| formula | symmetry | method | volume [Å³ per atom] |
|---|---|---|---|
| cubic Ir3Al | Pm-3m, no. 221 | PBEsol | 14 |